First-principles data

[r2SCAN meta-GGA] low-density amorphous structure of InGaZnO₄ at 4.75 grams per cubic centimetre, O atom (bonded to 2 In, 1 Ga and 1 Zn at 1.85 to 2.47 Å), defect-free, melt-quenched sample 1 (remark: such values missed their lab check; a learned potential made the glass): quadrupole coupling C_Q of ¹⁷O = -3.19 MHz, field-gradient asymmetry η = 0.62
[transition-state theory on HSE06-D3(BJ)//r²SCAN+rVV10] α-cristobalite SiO2(101) with 4.9 NH2 per nm², reaction NH2* + aniline → NHPh* + NH3, 1.63 nm² cell, gas at 10 Pa (remark: r2SCAN+rVV10 missed its lab check on sticking probabilities; the slab has a lower form; the surface is metastable, as it has a lower form): log10 of the net rate per site in s⁻¹, ignoring competing reactions (150 °C) = -10.4, log10 of the net rate per site in s⁻¹, ignoring competing reactions (250 °C) = -8.7, log10 of the net rate per site in s⁻¹, ignoring competing reactions (350 °C) = -7.5, log10 of the net rate per site in s⁻¹, ignoring competing reactions (450 °C) = -6.6
[r²SCAN+rVV10] one P atom on free-standing monolayer h-BN with a single B vacancy (remark: r2SCAN+rVV10 missed the one such barrier measured): energy relative to the free atom (at the transition state for passing through) = -6.31 eV, energy relative to an adatom on the pristine sheet (at the transition state for passing through) = -6.18 eV
[r²SCAN ΔSCF on r²SCAN+rVV10 geometries] Si0.5Ge0.5(100)-(2×1), with one H on each dimer atom, surface Si atom (bonded to H, Si and Ge, and to O of the adsorbate; level with the adsorbate-free surface's top heavy atom) beside reacted AlMe2(OiPr) (inserted into a surface Ge-Si bond), coverage 0.82 per nm² (remark: its lab check passed, but had no case like this; one random arrangement of the alloy; other products may be lower): core-level Si 2p3/2 binding energy (from the vacuum level of the adsorbate-free surface, calibrated to one measured line) = 105.30 eV, core-level Si 2p3/2 binding-energy shift (relative to the substrate's own line) = 1.34 eV, initial-state part of the Si 2p3/2 shift (relative to the substrate's own line) = 0.81 eV, final-state (screening) part of the Si 2p3/2 shift (relative to the substrate's own line) = 0.53 eV
[CCSD(T) with measured sublimation enthalpies] conversion of gaseous Rh(CH₂CHCH₂)₃ + 51/2 O₃ into solid rhodium and the gaseous by-products 9 CO₂ + 51/2 O₂ + 15/2 H₂O: reaction enthalpy at 298 K = -96.26 eV
[r²SCAN+rVV10//rev-vdW-DF2] Ti(CH3NCH2)(N(CH3)2)2Cp adsorbed on N/Ti-terminated TiN(100) (remark: the same calculation in rev-vdW-DF2 missed its lab check): formation energy (against Ti(s), CH4(g), NH3(g) and H2(g)) = 8.72 eV
[rev-vdW-DF2] reaction Ru(chd)(CO)3* → Ru(CO)3* + chd* on Ru(0001) precovered with 5.0 O per nm², 1.59 nm² cell, chd: 1,3-cyclohexadiene (remark: this method missed its lab check on clean surfaces' barriers; the path may rise further; only an estimate, as no saddle converged): activation barrier from the adsorbed reactant = 2.96 eV
[PBEsol on r²SCAN+rVV10 geometries] perovskite-type BaSnO₃, (110) film at +2% biaxial strain, space group Cmmm, pseudocubic axes a ≤ b (remark: not checked against measurements): mean Born effective charge of Ba along a = 2.76 e, mean Born effective charge of Ba along b = 2.76 e, mean Born effective charge of Ba along c = 2.75 e, mean Born effective charge of Sn along a = 4.46 e, mean Born effective charge of Sn along b = 4.47 e, mean Born effective charge of Sn along c = 4.50 e
[PBEsol on HSE06 geometries] hexagonal La₂O₃, O monovacancy, +1 charge state, spin-1/2, at the 6-fold coordinated O site (average O–La bond length 2.73 Å), near-D_3d geometry: net spin on all the La atoms = 0.75 electrons, net spin on all the O atoms = 0.25 electrons
[HSE06 hybrid DFT] beta-Si3N4 (P63/m), Bi on Si's site, net spin 1 μB at charge 0 and 0 μB at charge -1, in a metastable form at charge 0 (remark: it has rearranged away from the named sites; one charge is never the lowest (negative U)): transition level above valence band (0/-1) = 1.73 eV, transition level below conduction band (0/-1) = 4.03 eV
[rev-vdW-DF2] pristine (001) facet of monoclinic-phase HfO₂, ordered monolayer of the alcohol C12H26O (R-OH → RO* + H*, R = dodecyl, H* on a surface anion), coverage 3.79 molecules nm⁻², 1 per surface cell (remark: this kind of calculation missed its lab check; such tilts were far too large): tilt of the tails from the surface normal = 49 degrees
[ωB97M-V//ωB97X-D3(BJ)] PdF₃ → PdF₂ + F (gas phase) (remark: not checked against measurements; a ground state's spin is unsure): bond dissociation energy at 0 K = 1.76 eV
[rev-vdW-DF2] conversion of adsorbed CH₂CHCH and adsorbed oxygen into adsorbed CHCHCH and adsorbed OH on Mo(110) (remark: not checked against measurements): reaction energy (each species adsorbed separately) = 0.68 eV
[ωB97M-V//ωB97X-D3(BJ)] gas-phase ion-pair formation e⁻ + Ru(allyl)Cl(CO)3 → Ru(allyl)Cl(CO)2⁻ + CO⁺ + e⁻ (remark: not checked against measurements): thermochemical threshold energy at 0 K = 13.71 eV
[PBEsol on HSE06 geometries] ordered Hf₀.₅Zr₀.₅O₂ (Pc, no. 7), pair made of an O monovacancy and O-site N, polar orthorhombic phase, Hf and Zr in alternate (001) planes, charge 0, spin 1/2, on the O site with 1 Hf and 2 Zr at a mean 2.11 Å and the O site with 2 Hf and 2 Zr at a mean 2.19 Å, about C1 symmetry: net spin on all the Hf atoms = 0.20 electrons, net spin on all the N atoms = 0.06 electrons, net spin on all the O atoms = 0.30 electrons, net spin on all the Zr atoms = 0.45 electrons
[HSE06 hybrid DFT] α-Al2O3 (R-3c), Cr on Al's site, charge 0, spin 3/2, about C3 symmetry, nucleus: Al with 6 O at 1.85 to 1.97 Å, 2.8 Å from the atom with the most spin, mean of 3 alike (remark: the isotropic part lacks core polarization): isotropic ²⁷Al hyperfine coupling a = 3.38 MHz, axial ²⁷Al hyperfine coupling b (A∥ = a + 2b) = 0.91 MHz
[r²SCAN+rVV10] clean Si(001)-(2×1) apart from the reaction site, reaction GaCl2* → GaCl* + Cl* (decomposition of an adsorbed fragment; the group's Cl moves to a surface Si atom that is three or more bonds from its site, and its Ga atom bonds to a surface Si atom that is two bonds from its site) at the two atoms of one dimer (Si-GaCl2 and Si-Cl), 2.36 nm² supercell (remark: a state with two lone dangling bonds may have a lower, spin-polarized form; the reference surface isn't in its lowest form): length of the new Cl-Si bond in the product = 2.07 Å, length of the new Ga-Si bond in the product = 2.48 Å
[transition-state theory on rev-vdW-DF2//r²SCAN+rVV10] H-saturated Ge(100)-(2×1) dimer surface, one H per dimer atom, reaction Ge-H* + MoO2Cl2 → Ge-MoO2Cl* + HCl (ligand exchange on a hydrogen-ended surface), 1.28 nm² supercell (remark: not checked against measurements): log10 of the rate of crossing the barrier in s⁻¹ (from the gas at 1 Torr, per free site, 100 °C) = -7.9, log10 of the rate of crossing the barrier in s⁻¹ (from the gas at 1 Torr, per free site, 200 °C) = -6.0, log10 of the rate of crossing the barrier in s⁻¹ (from the gas at 1 Torr, per free site, 300 °C) = -4.7, log10 of the rate of crossing the barrier in s⁻¹ (from the gas at 1 Torr, per free site, 400 °C) = -3.8, log10 of the rate constant of crossing the barrier in s⁻¹ (from the adsorbed state, 100 °C) = -0.5, log10 of the rate constant of crossing the barrier in s⁻¹ (from the adsorbed state, 200 °C) = 2.3
[optB88-vdW//rev-vdW-DF2] surface reaction MoO(NH)Cl₃(ads) → MoO(HCl)NCl₂(ads) on Mo/N-terminated β-Mo₂N(001) (remark: the same calculation in rev-vdW-DF2 missed its lab check; no saddle was found on the path; the top lies below the separated reactants or products): energy of the proposed path's top above the adsorbed reactant = 1.26 eV
[ωB97M-V/SMD//B3LYP-D4] the aqueous oxidation of the Si-Ge bond of SiH2F-GeH3 (a cluster model of SiGe) by H2O2, 3 further explicit waters, etchant at 1 mol/L, multistep oxidation (remark: this method missed its lab check; ωB97M-V's barriers for Ge and SiGe are far above those from measured etch rates): gas-phase electronic part of the Gibbs energy barrier at 25 °C = 25.2 kJ/mol, continuum solvation part of the Gibbs energy barrier at 25 °C = 9.3 kJ/mol, zero-point part of the Gibbs energy barrier at 25 °C = -1.1 kJ/mol, thermal enthalpy part of the Gibbs energy barrier at 25 °C = -2.9 kJ/mol, entropic (-TΔS) part of the Gibbs energy barrier at 25 °C = 55.2 kJ/mol
[r²SCAN on r²SCAN+rVV10 geometries] unsupported 8-cation-layer ZrO₂ (110) slab cleaved from the monoclinic P21/c phase, surface oxygen replaced by chlorine (2 Cl per O), 1 O exchanged per side per 39 Å² (remark: not checked against measurements): surface energy (mean of both faces, relative to the crystal and free HCl and H2O at 0 K) = 0.6 J/m², energy relative to the bulk monoclinic (P21/c) phase and free HCl and H2O at 0 K = 180.2 meV per cation, energy change from the bare film (per O replaced by 2 Cl, taking up HCl and giving off H2O, negative if favorable) = -2.147 eV, magnitude of the difference between its faces' vacuum levels = 0.00 eV
[DFT-LDA] polar o-Hf₀.₅Zr₀.₅O₂ co-doped with cation-site Ga (6.25%) and anion-site F (3.12%), 0 GPa, Hf₁₅Zr₁₅Ga₂O₆₂F₂ quasirandom supercell, single configuration (remark: not checked against measurements): calculated band gap (counting any defect levels) = 4.0 eV